Cs2Ga2AsPO (space group Cm) by HSE06 hybrid DFT (remark: doubtful: it includes the strain energy of another functional's geometry) -> mixing enthalpy with respect to C2/m Cs2Ga2As2O and C2/m Cs2Ga2P2O 3.155 meV per atom